1. Y3Pd12Ag [P4/mmm, no. 123]: PBEsol average DOS within approximately ±0.4 eV of the Fermi level 0.710 states/eV per atom
2. YMn6Sn6 [P6/mmm], Fe substituting for Mn, 1 in 18: v2-sregTM average DOS within approximately ±0.4 eV of the Fermi level 0.807 states/eV per atom, spin polarization ratio near the Fermi energy -30.42 %, total spin moment per cell 52.18 Bohr magnetons, largest local spin magnetic moment μ_spin 3.229 Bohr magnetons
3. Cu2In3Ga [P-4m2, no. 115], neutral indium-on-gallium antisite (In_Ga), periodic cell with 24 atoms: HSE06 average DOS within approximately ±0.4 eV of the Fermi level 0.266 states/eV per atom
4. CsCl-type CoSi [Pm-3m, no. 221], substitutional copper impurity at the silicon site (Cu_Si), 1/16 substitution: PBEsol average DOS within approximately ±0.4 eV of the Fermi level 0.622 states/eV per atom, spin polarization ratio near the Fermi energy -28.51 %, total spin moment per cell 8.775 Bohr magnetons, largest local spin magnetic moment μ_spin 0.599 Bohr magnetons